Computed values

formula & symmetry & functional & bulk modulus [GPa] \\
\hline
TaSiP & P4/nmm & SevenNet-l3i5 (machine-learned potential) & 213 \\
RbZn4P3 & R-3m & MACE-MPA-0 (machine-learned potential) & 45 \\
tetragonal NbPd$_2$Al & P4/mmm, tetragonal & PET-OMat-S (machine-learned potential) & 168 \\
trigonal VWCN & P3m1, trigonal & PET-MAD-S 1.6 (machine-learned potential) & 291 \\